[MACE-MPA-0 (machine-learned potential)] Al2Cu3AgNi [Cm, monoclinic]: volume = 13.2 Å³/atom
[DFT (r2SCAN)] Mg2HfZrCu4 [P4/mmm]: volume = 15.8 Å³/atom
[DFT-PBEsol] LiBaN [I4mm, tetragonal]: volume = 18.7 Å³/atom
[DFT-PBEsol] AlAgGeSeS3 [P1, triclinic]: volume = 22.1 Å³/atom